Q: What does r2SCAN meta-GGA give for Fe3Co intermetallic (space group No. 123)?
A: The average formation energy E_f for a vacancy set is 2.07 eV.

Task: estimate the r2SCAN meta-GGA result for a (131) slab of neodymium nickel germanide (NdNiGe2) (space group No. 63) (spin-paired calculation).
Answer: vacuum work function 3.92 eV

Task: estimate the HSE06 hybrid DFT result for Sr2Sb2O5 (space group No. 11).
Answer: cell volume per atom 18.6 A^3/atom

Task: estimate the DFT (PBEsol) result for NbW4Si10 (space group I4/mmm).
Answer: incompressibility 223 GPa

Q: What does r2SCAN meta-GGA give for a (010) slab of yttrium titanium oxide (Y2Ti3O9) (space group No. 62)?
A: The surface energy σ is 1.22 J m-2.

Q: What does GW (G0W0@r²SCAN) give for lutetium palladium oxide (Lu2PdO4) (space group No. 64)?
A: The calculated E_gap is 1.98 eV.

Task: estimate the r2SCAN meta-GGA result for a (114) slab of Ba3Ag4Cd4 intermetallic (space group No. 71).
Answer: vacuum work function 2.84 eV

Task: estimate the r²SCAN+rVV10 result for α-magnesium silver antimonide.
Answer: ΔHf -0.26 eV per atom

Task: estimate the r²SCAN+U+rVV10 result for lithium iron gallium oxide (Li4Fe3GaO8) (space group No. 166).
Answer: largest atomic magnetic moment 4.00 μB, net magnetization 0.00 T and energetic preference for ferromagnetism over the lowest-lying alternative ordering -3 meV per magnetic atom

Task: estimate the r²SCAN+rVV10 result for Rb3NbSe4 (space group Pnma).
Answer: magnetic moment per atom 0.00 μ_B/atom

Q: What does r2SCAN meta-GGA give for the (001) surface of V5GaC2 (space group Immm)?
A: The vacuum work function is 4.50 eV.

Q: What does r²SCAN+rVV10 give for Ga2SbSe (space group P4/mmm)?
A: The magnetic moment per atom is 0.00 μ_B/atom.